DFT results

| compound | space group | case | functional | remark | substitution energy [eV] |
|---|---|---|---|---|---|
| ordered In₀.₇₅Ga₀.₂₅P | Amm2 | Sn atom occupying an In lattice site (Sn_In) (site 2 of 2), 1/12 substitution | PBEsol | doubtful | 0.87 |
| AlGaNP | Pmm2 | S atom occupying a P lattice site (S_P), 1/8 substitution | MACE-MPA-0 (machine-learned potential) | - | -0.78 |
| MgZnO2 | Amm2 | B substituting for Zn (site 3 of 3), 1 in 6 | PBEsol | - | 1.50 |
| MgZnW2O8 | P2 | Mo substituting for W (site 2 of 2), 1 in 4 | PBEsol | doubtful | 0.72 |
| MoS₄Te₄W₃ | Pm | P atom occupying a S lattice site (P_S) (site 2 of 4), 1/8 substitution | r²SCAN+D3(BJ) | - | 1.27 |
| S₂Se₂TaW | P6̄m2 | Sb atom occupying a Se lattice site (Sb_Se), 1/8 substitution | PET-OMAD-S (machine-learned potential) | doubtful: it includes the strain energy of another functional's geometry | 1.69 |
| TaMoS2Se2 | P-6m2 | Re substituting for Ta, 1 in 4 | optB88-vdW | - | 1.00 |
| Bi₂Ga₂InSb | P3m1 | Pb atom occupying a Ga lattice site (Pb_Ga) (next to 4 Bi), 1/8 substitution | PBEsol | - | 0.56 |
| ordered Sc₀.₅Al₀.₅N | R3̄m | Hg atom occupying an Al lattice site (Hg_Al), 1/8 substitution | r2SCAN | - | 8.01 |
| CNZr₂ | R3̄m | Nb atom occupying a Zr lattice site (Nb_Zr), 1/14 substitution | r2SCAN | - | 1.23 |
| C15 ZrV2 | Fd-3m | Hf substituting for Zr, 1 in 8 | PBEsol | - | -0.06 |
| TeZn | - | P atom occupying a Te lattice site (P_Te), 1/16 substitution | PBE+D3(BJ) | doubtful: it includes the strain energy of another functional's geometry | 0.92 |